When a gallium-vacancy complex (Ga_Ge–V_Ge) in diamond-cubic Ge in Fd-3m, no. 227 (at the measured lattice, charge -2, spin 1/2, about Cs symmetry, nucleus: Ge with 4 Ge at 2.45 Å, 4.29 Å from the atom with the most spin, mean of 2 alike) is calculated with PBEsol on HSE06 geometries (remark: probably depends on the cell's size; sensitive to the k-mesh; the isotropic part lacks core polarization), the isotropic ⁷³Ge hyperfine coupling a is -3.70 MHz and the axial ⁷³Ge hyperfine coupling b (A∥ = a + 2b) is -0.99 MHz.